1. monoclinic ordered Cd₀.₃₇₅Hg₀.₅Zn₀.₁₂₅S in Pm, Cuᵢ⁰ defect, relative to the pure elements, supercell of 32 atoms: r2SCAN formation energy E_f 1.49 eV
2. tetragonal intermetallic Ba₂Ir₃AgSn₄ in P4̄m2, V_Ba⁰ defect, relative to the pure elements, supercell of 30 atoms: HSE06 (remark: doubtful: it includes the strain energy of another functional's geometry) formation energy E_f 3.64 eV
3. tetragonal CaPd₂SiP in I4mm, V_Si⁰ defect, relative to the pure elements, supercell of 25 atoms: HSE06 (remark: doubtful: it includes the strain energy of another functional's geometry) formation energy E_f 1.74 eV
4. trigonal calcium copper zinc phosphide Ca₃Cu₂Zn₂P₄ in P3̄m1, V_P⁰ defect (3-fold site), relative to the pure elements, supercell of 33 atoms: r2SCAN formation energy E_f 4.61 eV
5. InAuCuBi in P3m1, neutral C interstitial, 36-atom cell, from the pure elements: r2SCAN formation energy E_f 3.91 eV
6. W2SSe2Te in P3m1, neutral Se vacancy (site 1 of 2), 24-atom cell, from the pure elements: optB88-vdW (remark: doubtful: it includes the strain energy of another functional's geometry) formation energy E_f 2.73 eV
7. monoclinic cadmium zinc sulfide Cd₅ZnS₆ in Pm, V_Cd⁰ defect (site 5 of 5), relative to the pure elements, supercell of 24 atoms: r2SCAN formation energy E_f 4.42 eV
8. orthorhombic scandium nickel boride ScNi₃B₂ in Imma, V_Ni⁰ defect (4-fold site), relative to the pure elements, supercell of 36 atoms: MACE-MPA-0 (machine-learned potential) formation energy E_f 2.46 eV
9. trigonal ordered Zr₀.₅Ti₁.₅CSe in P3m1, Seᵢ⁰ defect, relative to the pure elements, supercell of 32 atoms: r2SCAN formation energy E_f 6.36 eV
10. orthorhombic Al₆As₅Sb in Pmm2, Al_Sb⁰ defect, relative to the pure elements, supercell of 72 atoms: PBEsol (remark: doubtful) formation energy E_f 2.41 eV
11. monoclinic TiSi₇C₈ in Cm, Tiᵢ⁰ defect, relative to the pure elements, supercell of 64 atoms: PET-OMat-S (machine-learned potential) formation energy E_f 2.88 eV
12. rhombohedral AIS (AgInS₂) in R3m, Agᵢ⁰ defect, relative to the pure elements, supercell of 28 atoms: SCAN (remark: doubtful: it includes the strain energy of another functional's geometry) formation energy E_f 0.56 eV
13. InGa6AlSb8 in P1, neutral Ga vacancy (site 5 of 6), 32-atom cell, from the pure elements: MACE-MPA-0 (machine-learned potential) formation energy E_f 1.46 eV
14. orthorhombic scandium silicide Sc₃Si in Pnma, V_Sc⁰ defect (12-fold site), Sc-rich limit, 32-atom supercell: PBEsol formation energy E_f 2.80 eV
15. rhombohedral lanthanum iron silicide LaFe₂Si in R3m, V_Si⁰ defect, relative to the pure elements, supercell of 32 atoms: PET-OMat-S (machine-learned potential) formation energy E_f 2.89 eV
16. triclinic intermetallic AuCuSn₃ in P1̄, V_Sn⁰ defect (5-fold site), relative to the pure elements, supercell of 30 atoms: r2SCAN (remark: doubtful: it includes the strain energy of another functional's geometry) formation energy E_f 0.15 eV